When gaseous Sn(iPr) (name: isopropyltin) is calculated with binary-encounter-Bethe (BEB) theory on G0W0 levels//ωB97X-D3(BJ) (remark: not checked against measurements), the σ_ion (total, electron impact, 8 eV) is 0.470 Å², the σ_ion (total, electron impact, 10 eV) is 1.51 Å², the σ_ion (total, electron impact, 12 eV) is 2.46 Å², the σ_ion (total, electron impact, 15 eV) is 4.30 Å², the σ_ion (total, electron impact, 20 eV) is 7.59 Å² and the σ_ion (total, electron impact, 30 eV) is 11.7 Å².
We ran binary-encounter-Bethe (BEB) theory on G0W0 levels//ωB97X-D3(BJ) on gaseous Ru(cod)(CO)3 (name: tricarbonyl(1,5-cyclooctadiene)ruthenium) (remark: not checked against measurements) and found that its σ_ion (total, electron impact, 8 eV) is 0.0865 Å², its σ_ion (total, electron impact, 10 eV) is 0.986 Å², its σ_ion (total, electron impact, 12 eV) is 2.62 Å², its σ_ion (total, electron impact, 15 eV) is 5.96 Å², its σ_ion (total, electron impact, 20 eV) is 13.5 Å² and its σ_ion (total, electron impact, 30 eV) is 25.0 Å².
We ran binary-encounter-Bethe (BEB) theory on G0W0 levels//ωB97X-D3(BJ) on gaseous ZnPh (name: phenylzinc) (remark: not checked against measurements) and found that its σ_ion (total, electron impact, 8 eV) is 0.0985 Å², its σ_ion (total, electron impact, 10 eV) is 0.719 Å², its σ_ion (total, electron impact, 12 eV) is 1.87 Å², its σ_ion (total, electron impact, 15 eV) is 3.96 Å², its σ_ion (total, electron impact, 20 eV) is 7.58 Å² and its σ_ion (total, electron impact, 30 eV) is 12.7 Å².
We ran binary-encounter-Bethe (BEB) theory on Hartree-Fock orbitals with an ωB97M-V threshold on gaseous WCp(CO)2 (name: dicarbonyl(cyclopentadienyl)tungsten) (remark: not checked against measurements; a ground state's spin is unsure) and found that its σ_ion (total, electron impact, 8 eV) is 0.169 Å².
We ran binary-encounter-Bethe (BEB) theory on G0W0 levels//ωB97X-D3(BJ) on gaseous RuCpH(CO) (name: carbonyl(cyclopentadienyl)hydridoruthenium) (remark: not checked against measurements) and found that its σ_ion (total, electron impact, 8 eV) is 0.0543 Å², its σ_ion (total, electron impact, 10 eV) is 0.832 Å², its σ_ion (total, electron impact, 12 eV) is 2.23 Å², its σ_ion (total, electron impact, 15 eV) is 4.56 Å², its σ_ion (total, electron impact, 20 eV) is 9.13 Å² and its σ_ion (total, electron impact, 30 eV) is 15.6 Å².
We ran binary-encounter-Bethe (BEB) theory on G0W0 levels//ωB97X-D3(BJ) on gaseous HfCl(NH3) (name: amminechlorohafnium) (remark: not checked against measurements) and found that its σ_ion (total, electron impact, 8 eV) is 1.82 Å², its σ_ion (total, electron impact, 10 eV) is 3.37 Å², its σ_ion (total, electron impact, 12 eV) is 4.84 Å², its σ_ion (total, electron impact, 15 eV) is 7.12 Å², its σ_ion (total, electron impact, 20 eV) is 9.90 Å² and its σ_ion (total, electron impact, 30 eV) is 13.0 Å².
We ran binary-encounter-Bethe (BEB) theory on G0W0 levels//ωB97X-D3(BJ) on gaseous Ru(PH3) (name: (phosphine)ruthenium) (remark: not checked against measurements; a species has a lower, rearranged form) and found that its σ_ion (total, electron impact, 8 eV) is 0.731 Å², its σ_ion (total, electron impact, 10 eV) is 2.10 Å², its σ_ion (total, electron impact, 12 eV) is 3.49 Å², its σ_ion (total, electron impact, 15 eV) is 5.64 Å², its σ_ion (total, electron impact, 20 eV) is 8.64 Å² and its σ_ion (total, electron impact, 30 eV) is 12.1 Å².
We ran binary-encounter-Bethe (BEB) theory on G0W0 levels//ωB97X-D3(BJ) on gaseous GeH2(PMe3) (name: dihydrido(trimethylphosphine)germanium) (remark: not checked against measurements) and found that its σ_ion (total, electron impact, 8 eV) is 0.170 Å², its σ_ion (total, electron impact, 10 eV) is 1.04 Å², its σ_ion (total, electron impact, 12 eV) is 2.47 Å², its σ_ion (total, electron impact, 15 eV) is 4.69 Å², its σ_ion (total, electron impact, 20 eV) is 9.12 Å² and its σ_ion (total, electron impact, 30 eV) is 14.8 Å².
When gaseous GaMe(hfac) (name: (hexafluoroacetylacetonato)(methyl)gallium) is calculated with binary-encounter-Bethe (BEB) theory on G0W0 levels//ωB97X-D3(BJ) (remark: not checked against measurements), the σ_ion (total, electron impact, 8 eV) is 0.0615 Å², the σ_ion (total, electron impact, 10 eV) is 0.257 Å², the σ_ion (total, electron impact, 12 eV) is 0.605 Å², the σ_ion (total, electron impact, 15 eV) is 1.58 Å², the σ_ion (total, electron impact, 20 eV) is 5.29 Å² and the σ_ion (total, electron impact, 30 eV) is 12.6 Å².
We ran binary-encounter-Bethe (BEB) theory on G0W0 levels//ωB97X-D3(BJ) on gaseous NbMe4 (name: tetramethylniobium) (remark: not checked against measurements) and found that its σ_ion (total, electron impact, 8 eV) is 0.202 Å², its σ_ion (total, electron impact, 10 eV) is 0.538 Å², its σ_ion (total, electron impact, 12 eV) is 1.78 Å², its σ_ion (total, electron impact, 15 eV) is 4.24 Å², its σ_ion (total, electron impact, 20 eV) is 8.98 Å² and its σ_ion (total, electron impact, 30 eV) is 15.1 Å².
When gaseous Ni(CO)(CNMe) (name: carbonyl(methyl isocyanide)nickel) is calculated with binary-encounter-Bethe (BEB) theory on G0W0 levels//ωB97X-D3(BJ) (remark: not checked against measurements), the σ_ion (total, electron impact, 8 eV) is 0.546 Å², the σ_ion (total, electron impact, 10 eV) is 1.34 Å², the σ_ion (total, electron impact, 12 eV) is 2.03 Å², the σ_ion (total, electron impact, 15 eV) is 3.18 Å², the σ_ion (total, electron impact, 20 eV) is 5.84 Å² and the σ_ion (total, electron impact, 30 eV) is 10.0 Å².
When gaseous Ru(acac)2 (name: bis(acetylacetonato)ruthenium) is calculated with binary-encounter-Bethe (BEB) theory on Hartree-Fock orbitals with an ωB97M-V threshold (remark: not checked against measurements), the σ_ion (total, electron impact, 8 eV) is 0.0986 Å² and the σ_ion (total, electron impact, 10 eV) is 0.594 Å².
When gaseous Bi(NMe2) (name: (dimethylamido)bismuth) is calculated with binary-encounter-Bethe (BEB) theory on G0W0 levels//ωB97X-D3(BJ) (remark: not checked against measurements; a ground state's spin is unsure), the σ_ion (total, electron impact, 8 eV) is 0.199 Å², the σ_ion (total, electron impact, 10 eV) is 1.25 Å², the σ_ion (total, electron impact, 12 eV) is 2.40 Å², the σ_ion (total, electron impact, 15 eV) is 4.11 Å², the σ_ion (total, electron impact, 20 eV) is 7.21 Å² and the σ_ion (total, electron impact, 30 eV) is 11.2 Å².